Computed values

[PBEsol] LiZnPO4(100) surface (No. 82), 4.7 Å film: calculated E_g (direct) = 4.005 eV
[r2SCAN] GeSi2(001) surface (No. 53), 11.0 Å film, hydrogen-capped: conduction band minimum below the vacuum level = 3.70 eV
[HISS] CrMn2Si (Fm-3m) (remark: doubtful): calculated E_g (direct) = 0.561 eV
[SevenNet-0 (machine-learned potential)] A15 Nb3Sn (No. 223), Bi-on-Nb substitution, 1 in 24: energy of substitution = 2.01 eV
[HISS] Rh4InSn6(001) surface (No. 121), 14.5 Å film (remark: doubtful): density of states within about 0.2 eV of the Fermi energy = 0.277 states/eV per atom
[HSE12s] Ru4CuAl5, (110)-oriented film, about 9 Å thick ({310} on the underlying cubic axes): density of states within about 0.2 eV of the Fermi energy = 0.322 states/eV per atom
[PBEsol+DMFT] pyrite-type FeTe2(001) surface, 9.3 Å film: max. long-lived d moment (PM state) = 1.454 Bohr magnetons, maximum instantaneous local moment of a d shell = 2.056 Bohr magnetons
[HSE06] TaPd9Ga2 (No. 123), Al-on-Ga substitution, 1 in 8 (remark: doubtful: it includes the strain energy of another functional's geometry): energy of substitution = -0.58 eV
[optPBE-vdW] ThOPo (P4/nmm), sheet, 1 layer: ionization potential (IP) = 5.28 eV
[HSE06] AgTlSnF6 (No. 149), neutral interstitial Li atom, 27-atom cell (remark: doubtful: a hybrid seldom loses a moment, so this one has probably kept a false state from its start): calculated widest band gap in the vicinity of the Fermi level = 3.804 eV, calculated energy of the lowest unoccupied state relative to the highest occupied state = 0.000 eV, net magnetic moment of the simulation cell (spin only) = 0.000 Bohr magnetons, maximum site-projected spin moment = 0.000 Bohr magnetons
[r2SCAN+SOC] La3Se4 (No. 220), I-on-Se substitution, 1 in 16: density of states within about 0.4 eV of the Fermi energy = 0.711 states/eV per atom
[PBEsol] CaCo5Zn7 (No. 5), neutral Zn on the Co site (next to 4 Co and 6 Zn), 26-atom cell, from the pure elements: E_f = -0.35 eV